Calculated properties

gaseous RuF3(NH2), name: amidotrifluororuthenium | ωB97X-D3(BJ) (remark: a ground state's spin is unsure) | shortest Ru–F bond length (central atom to ligand) 1.850 angstrom | maximum Ru–F distance (central atom to ligand) 1.878 angstrom | Ru–N separation 1.915 angstrom | minimum F-Ru-F angle 92 degrees | largest angle subtended at Ru by two F atoms 175 degrees | minimum bond angle θ(F–Ru–N) 88 degrees